Simulation summary

formula & system & theory & remark & trap charge state in equilibrium with EF at Ev of 4H-SiC [e] & stable charge state for EF at the 4H-SiC conduction band minimum [e] \\
\hline
C vacancy with added 4 H near the interface of SiO2 on the polar faces of 4H-SiC & in the 4H-SiC, 3.8 Å away from interface 1 with SiO₂, Si face (0001) & HISS & one site in one model; shallow levels aren't counted & 2 & 0.00 \\